Mo(110)-(2×1) with 0.5 ML of O in threefold hollow sites, intact adsorbed Zr(NMe2)4, coverage 0.89 per nm² by r2SCAN on r2SCAN+rVV10 geometries (remark: partly dissociated, with a bond stretched by over 18%) -> work function with the adsorbate 3.57 eV
pristine Ru(0001), reacted tricarbonyl(2,3-dimethylbutadiene)ruthenium (split into C8H10O2Ru (on Ru) and CO (on Ru)), coverage 0.99 per nm² by r2SCAN on r2SCAN+rVV10 geometries (remark: other products may be lower) -> work function with the adsorbate 4.48 eV
(2×2) phase of fcc-site O on Ir(111) at 1/4 ML coverage, reacted SiH3Cl (split into ClSi (on Ir and O), 2 × H (on Ir) and OH (with O from the slab, with no bond to the surface)), coverage 0.98 per nm² by r2SCAN on r2SCAN+rVV10 geometries (remark: other products may be lower) -> work function with the adsorbate 5.79 eV